InGaZnO$_4$ [P2/m], H$_{\mathrm{i}}$ migration, with its cations ordered, path: the lowest for long-range travel along one line, charge +1 / DFT-r2SCAN (remark: a rival form or path lies close; not checked against measurements) / volume of migration, defined as +∂E$_m$/∂p -0.5 Å^3 / rate of change of the diffusion barrier with equibiaxial tensile strain in the (001) plane 42 meV/% / slope of the hopping barrier versus tensile strain for uniaxial loading along [100] 22 meV/%
barium-doped tetragonal ZrO$_2$ (space group P42/nmc) with Ba on 3.12% of its cation sites and compensating vacancies on 1.56% of its O sites, clamped to the polar phase's (111) plane at +2% biaxial strain, in its own lowest orientation, one quasi-random Zr31BaO63 cell / DFT-r2SCAN (remark: not checked against measurements; the tetragonal cell is distorted, and is tetragonal only on average) / calculated energy band gap (counting any defect levels) 4.03 eV